DFT results

MgNbRuIn (space group #216) / r2SCAN + spin-orbit coupling / r2SCAN gap with the coupling: 0.71 eV
MoNF3 (space group #2) / r2SCAN+rVV10 / bulk modulus: 21 GPa
BiAuO2 (space group #194) / r2SCAN shifted to the HSE06 gap + spin-orbit coupling / calculated onset above band gap: 1.22 eV / onset of direct absorption at 10 per μm: 2.86 eV / direct absorption at 589 nm: 0.00 per μm / efficiency of an ideal solar cell 0.5 μm thick by direct absorption: 6.4 %
Pd2Cu2Au3 (space group #12) / DFT (r2SCAN) / mean Bader basin volume (Pd): 15.4 Å³ / mean Bader basin volume (Cu): 11.4 Å³ / mean Bader basin volume (Au): 17.5 Å³
PdPtIn (space group #12) / DFT (r2SCAN) / volume: 17 Å³ per atom
Sc3MoO6 (space group #148) / r2SCAN+U / Curie Weiss temperature: -4.7 K
NH4AlCl4 (space group #88) / r2SCAN+rVV10 / energy above hull: 0.0 meV/atom / cohesive energy: 3.51 eV/atom / density: 1.80 g/cm³
CuHg3S4 (space group #31) / DFT (r2SCAN) / resistivity times mean free path along worst axis: 41.5 ×10⁻¹⁶ Ω m²
Ti3Cu4Ga2 (space group C2/m) / DFT (r2SCAN) / mean Bader basin volume (Ti): 10.9 Å³ / mean Bader basin volume (Cu): 14.9 Å³ / mean Bader basin volume (Ga): 16.4 Å³
Ti3Te2 (space group #139) / r2SCAN+rVV10 / states at the Fermi level: 0.68 per eV per atom
Ti3Co2Pd (space group P4/mmm) / DFT (r2SCAN) / quadrupole coupling size (Pd): 28.3 MHz / highest NQR line (Pd): 8.50 MHz
K2CaVF6 (space group Fm-3m) / hybrid DFT (HSE06) / calculated least direct gap: 3.11 eV
Ba2Zr6PCl17 (space group #87) / r2SCAN+rVV10 / electrons per atom (filled shells, Ba 5p): 5.8 / band centre from the valence band top (filled shells, Ba 5p): -15.09 eV / electrons per atom (filled shells, Zr 4d): 2.7 / band centre from the valence band top (filled shells, Zr 4d): -4.46 eV / electrons per atom (filled shells, P 3p): 3.4 / band centre from the valence band top (filled shells, P 3p): -5.62 eV
C11H10O3N2S (space group Cm) / r2SCAN+rVV10 / electrons per atom (filled shells, C 2p): 2.6 / band centre from the valence band top (filled shells, C 2p): -4.76 eV / electrons per atom (filled shells, H 1s): 0.7 / band centre from the valence band top (filled shells, H 1s): -5.21 eV / electrons per atom (filled shells, O 2p): 4.6 / band centre from the valence band top (filled shells, O 2p): -3.25 eV
KMgPuBr6 (space group P-31c) / r2SCAN+rVV10 shifted to the HSE06 gap / refractive index at 589 nm (across c): 1.73 / refractive index at 589 nm (along c): 1.70
Y2RhGe2 (space group #12) / DFT (r2SCAN) / elastic constant (C11): 175 GPa / elastic constant (C12): 70.2 GPa / elastic constant (C13): 59.5 GPa / elastic constant (C22): 184 GPa / elastic constant (C23): 69.2 GPa / elastic constant (C33): 166 GPa